r²SCAN run on β-Ga2O3, V_O, fourfold O site, charge +2 (remark: a lower structure may have been missed; this charge state may not be the stable one) finished: distance from the vacant site to Ga (the nearest Ga) = 2.23 Å, distance from the vacant site to Ga (the 2nd to 3rd nearest Ga) = 2.30 Å, distance from the vacant site to Ga (the 4th nearest Ga) = 2.86 Å